Formula & System & Functional & Remark & Result \\
\hline
gas-phase reaction AlEt2Cl → AlHEtCl + C2H4 & - & r2SCAN-D4//PBE0-D3(BJ) & the same calculation in ωB97M-V missed its lab check; the saddle lies below the separated products & single-step barrier height in enthalpy at 298 K 120.9 kJ/mol \\
the gas-phase reaction TiCpH(NMe2)2 → TiCp(NMe2) + HNMe2 & - & PBE0-D3(BJ) & not checked against measurements; the saddle lies below the separated products; the products need a change of spin & single-step barrier height in enthalpy at 298 K 161.6 kJ/mol; entropy of activation at 298 K and 1 bar (one step) 13 J/(mol K) \\
the gas-phase reaction W(OiPr)6 + H2O → W(OH)(OiPr)5 + iPrOH & - & ωB97M(2)//PBE0-D3(BJ) & not checked against measurements; the barrier from the reactants' complex may be much higher & ΔH^‡ at 298 K for one step, referenced to isolated reactants 85.6 kJ/mol \\
gas-phase reaction MoHF3 → MoF2 + HF & - & r2SCAN-D4//PBE0-D3(BJ) & not checked against measurements; the products need a change of spin & single-step barrier height in enthalpy at 298 K 288.2 kJ/mol \\
the gas-phase reaction MoO2Br2 + H2 → MoO2HBr + HBr & - & ωB97M-V//PBE0-D3(BJ) & not checked against measurements & ΔH^‡ at 298 K for one step, referenced to isolated reactants 148.9 kJ/mol; ΔG‡ (298 K, 1 bar), one step, relative to separated reactants 181 kJ/mol; ΔG‡ (500 K, 1 bar), one step, relative to separated reactants 205 kJ/mol; ΔG‡ (700 K, 1 bar), one step, relative to separated reactants 229 kJ/mol \\
gas-phase reaction Zr(MeCp)2Me(OMe) + H2O → Zr(MeCp)Me(OH)(OMe) + MeCpH & - & r2SCAN-D4//PBE0-D3(BJ) & not checked against measurements; the barrier from the reactants' complex may be much higher & ΔH^‡ at 298 K for one step, referenced to isolated reactants 63.9 kJ/mol \\
the gas-phase reaction RuO4 + Si(OH)(OSiH3)3 → RuO3(OSi(OSiH3)3)(OH) & second reactant: a molecular model of a lone silanol; surface modeled: silica & PBE0-D3(BJ)//ωB97X-D3(BJ) & not checked against measurements & activation enthalpy at 298 K relative to the separated reactants on the singlet surface 107.8 kJ/mol \\
H + SiH$_{3}$I → HI + SiH$_{3}$ (abstraction, gas phase) & - & CCSD(T)//ωB97X-D3(BJ) & the same calculation in ωB97M-V missed its lab check on activation energies; its basis overbinds saddles with such heavy atoms, so the barrier is probably too low & activation enthalpy at 298 K relative to the separated reactants on the doublet surface 21.3 kJ/mol \\
the gas-phase reaction Zn(tBu)Cl → ZnHCl + Me2C=CH2 & - & ωB97M(2)//PBE0-D3(BJ) & not checked against measurements & single-step barrier height in enthalpy at 298 K 223.7 kJ/mol \\
gas-phase reaction Mo(NtBu)2(NMe2)2 + NH3 → Mo(NtBu)2(NH2)(NMe2) + HNMe2 & - & ωB97M(2)//PBE0-D3(BJ) & not checked against measurements; the barrier from the reactants' complex may be much higher & ΔH^‡ at 298 K for one step, referenced to isolated reactants 45.1 kJ/mol \\
gas-phase reaction SnMe3(nPr) → SnHMe3 + propene & - & r2SCAN-D4//PBE0-D3(BJ) & not checked against measurements & single-step barrier height in enthalpy at 298 K 287.3 kJ/mol \\
gas-phase reaction SiCl(CH3)3 + cyclo[OSiH2OSiH2] → Si(CH3)3(OSiH2OSiH2Cl) & second reactant: a molecular model of a siloxane ring of two Si; surface modeled: silica & PW6B95-D3(BJ)//ωB97X-D3(BJ) & not checked against measurements & activation enthalpy at 298 K relative to the separated reactants on the singlet surface 62.5 kJ/mol \\
gas-phase reaction AlMe3 + HF → AlMe2F + CH4 & - & r2SCAN-D4//PBE0-D3(BJ) & not checked against measurements; the reactants first form a complex; the barrier from the reactants' complex may be much higher & ΔH^‡ at 298 K for one step, referenced to isolated reactants -40.9 kJ/mol \\
the gas-phase abstraction SnCl2 + SiH3 → SnCl + SiH3Cl & - & PW6B95-D3(BJ)//ωB97X-D3(BJ) & the same calculation in ωB97M-V missed its lab check on activation energies & activation enthalpy at 298 K relative to the separated reactants on the doublet surface -42.9 kJ/mol \\
formation of GeH$_{3}$ and CH$_{4}$ from GeH$_{4}$ and CH$_{3}$ via gas-phase abstraction & - & ωB97M-V//ωB97X-D3(BJ) & this method missed its lab check on activation energies & activation enthalpy at 298 K relative to the separated reactants on the doublet surface 20.2 kJ/mol \\
gas-phase reaction Co(tmeda)Cl2 → Co(CH3N(CH2)CH2CH2N(CH3)CH3)Cl + HCl & tmeda: tetramethylethylenediamine & rev-vdW-DF2//ωB97M-V & the same calculation in ωB97M-V missed its lab check on main-group barriers; the saddle lies below the separated products; a bond opens before this saddle, over an unknown barrier & activation enthalpy of an individual reaction step at 298 K 190.9 kJ/mol \\
gas-phase reaction MoOF4 + Si(CH3)(OSiH3)3 → MoO(CH3)F3 + SiF(OSiH3)3 & second reactant: a molecular model of a methyl; surface modeled: a low-k organosilicate & PBE0-D3(BJ)//ωB97X-D3(BJ) (ωB97X-V for some structures) & not checked against measurements; another of the model's groups binds in the highest saddle, which may lie too low & activation enthalpy at 298 K relative to the separated reactants on the singlet surface 152.0 kJ/mol \\
the gas-phase reaction Ru(C2H5)Cp(CO)2 + SiF(OSiH3)3 → RuCpF(CO)2 + Si(OSiH3)3(CH2CH3) & second reactant: a molecular model of a fluoride; surface modeled: silica & PBE0-D3(BJ)//ωB97X-D3(BJ) & not checked against measurements; part of the path wasn't followed, so the barrier may be higher & activation enthalpy at 298 K relative to the separated reactants on the singlet surface 196.0 kJ/mol \\
gas-phase reaction La(NEtMe)3 + NH3 → La(NH2)(NEtMe)2 + HNEtMe & - & PBE0-D3(BJ) & not checked against measurements; the saddle lies below the separated products; the reactants first form a complex; the barrier from the reactants' complex may be much higher & ΔH^‡ at 298 K for one step, referenced to isolated reactants -44.8 kJ/mol; S(TS) − ΣS(separated reactants) at 298 K and 1 bar, one step -147 J/(mol K) \\
gas-phase reaction HfI4 + SiH(OSiH3)3 → HfHI3 + SiI(OSiH3)3 & second reactant: a molecular model of a hydride; surface modeled: silica & r2SCAN-D4//ωB97X-D3(BJ) & not checked against measurements; the saddle lies below the separated products; another of the model's groups binds in the highest saddle, which may lie too low & activation enthalpy at 298 K relative to the separated reactants on the singlet surface 65.0 kJ/mol \\
gas-phase ligand exchange Cu(acac)2 + SiH2Cl2 → Cu(acac)Cl + SiH2ClOC(CH3)(CHC(CH3)(O)) & acac: acetylacetonate & ωB97M-V//ωB97X-D3(BJ) & not checked against measurements & activation enthalpy at 298 K relative to the separated reactants on the doublet surface 46.1 kJ/mol \\
gas-phase reaction Hf(CH3O)3Cp + HOSiH2OSiH2OH → Hf(OSiH2OSiH2OH)(CH3O)2Cp + CH3OH & path: direct proton transfer from the second OH; second reactant: a molecular model of a pair of neighbouring silanols; surface modeled: silica & r2SCAN-D4//ωB97X-D3(BJ) & not checked against measurements; the saddle lies below the separated products & activation enthalpy at 298 K relative to the separated reactants on the singlet surface -65.0 kJ/mol \\
gas-phase abstraction Pt(MeCp)(CH3)3 + NH2 → Pt(MeCp)(CH2)(CH3)2 + NH3 & - & PBE0-D3(BJ)//ωB97X-D3(BJ) & the same calculation in ωB97M-V missed its lab check on activation energies & activation enthalpy at 298 K relative to the separated reactants on the doublet surface 3.0 kJ/mol \\
gas-phase reaction Si(CH3)3(N(CH3)2) + SiCl(OSiH3)3 → SiCl(CH3)3 + Si(OSiH3)3(N(CH3)2) & second reactant: a molecular model of a chloride; surface modeled: silica & PW6B95-D3(BJ)//ωB97X-D3(BJ) & not checked against measurements; part of the path wasn't followed, so the barrier may be higher & activation enthalpy at 298 K relative to the separated reactants on the singlet surface 77.2 kJ/mol \\
the gas-phase reaction ZnCl(NEtMe) → ZnHCl + MeN=CHMe & - & ωB97M(2)//PBE0-D3(BJ) & not checked against measurements & single-step barrier height in enthalpy at 298 K 175.7 kJ/mol \\
gas-phase protolysis Si(CH3)3(N(CH3)2) + HCl → SiCl(CH3)3 + HN(CH3)2 & - & ωB97M-V//ωB97X-D3(BJ) & this method missed its lab check on activation energies & activation enthalpy at 298 K relative to the separated reactants on the singlet surface 8.9 kJ/mol \\
gas-phase reaction SnMe3(OEt) → SnHMe3 + MeCHO & - & PBE0-D3(BJ) & not checked against measurements & single-step barrier height in enthalpy at 298 K 193.3 kJ/mol; entropy of activation at 298 K and 1 bar (one step) -10 J/(mol K) \\
ligand-exchange pathway from ZrF$_{4}$ + SiH$_{2}$Cl$_{2}$ to ZrClF$_{3}$ + SiH$_{2}$ClF in the gas phase & - & CCSD(T)//ωB97X-D3(BJ) & not checked against measurements; its basis overbinds saddles with such heavy atoms, so the barrier is probably too low & activation enthalpy at 298 K relative to the separated reactants on the singlet surface 30.3 kJ/mol \\
the gas-phase silylation MoO2Br2 + SiHCl3 → MoO2(SiCl3)Br + HBr & - & r2SCAN-D4//ωB97X-D3(BJ) & not checked against measurements & activation enthalpy at 298 K relative to the separated reactants on the singlet surface 165.4 kJ/mol \\
ligand-exchange pathway from GeCl$_{4}$ + SiH$_{2}$Cl$_{2}$ to GeHCl$_{3}$ + SiHCl$_{3}$ in the gas phase & - & PW6B95-D3(BJ)//ωB97X-D3(BJ) & not checked against measurements & activation enthalpy at 298 K relative to the separated reactants on the singlet surface 154.9 kJ/mol \\
gas-phase reaction Si(CH3)3(NHSi(CH3)3) + SiCl(OSiH3)3 → SiCl(CH3)3 + Si(CH3)3(NHSi(OSiH3)3) & second reactant: a molecular model of a chloride; surface modeled: silica & r2SCAN-D4//ωB97X-D3(BJ) & not checked against measurements; part of the path wasn't followed, so the barrier may be higher & activation enthalpy at 298 K relative to the separated reactants on the singlet surface 79.8 kJ/mol \\
the gas-phase oxidative addition RhCl(PF3) + CH3CH2I → Rh(C2H5)ClI(PF3) & - & PBE0-D3(BJ)//ωB97X-D3(BJ) & the same calculation in ωB97M-V missed its lab check on activation energies; backside and radical paths weren't searched & transition-state enthalpy relative to the separated reactants at 298 K for the triplet pathway 1.3 kJ/mol \\